{"compound": "Ca5FSb3", "space_group": "I4/mcm", "method": "r²SCAN+rVV10", "in-plane electron effective mass m*ab [m₀]": 0.56, "electron mass parallel to the c-axis [m₀]": 0.68}
{"compound": "nickel scandium titanium oxide NiSc2TiO6", "space_group": "R3", "method": "r²SCAN+U", "in-plane electron effective mass m*ab [m₀]": 5.0, "electron mass parallel to the c-axis [m₀]": 12}
{"compound": "Lu3AlO6", "space_group": "R-3", "method": "DFT-r2SCAN", "in-plane electron effective mass m*ab [m₀]": 0.41, "electron mass parallel to the c-axis [m₀]": 0.42}
{"compound": "C7H6FNO", "space_group": "P21/c", "method": "r²SCAN+rVV10", "electron mass parallel to the b-axis [m₀]": 1.6, "electron effective mass at 15° from the normal to the ab plane [m₀]": 3.5, "effective mass of electrons at an angle of 15° to the crystallographic a axis [m₀]": 7.4}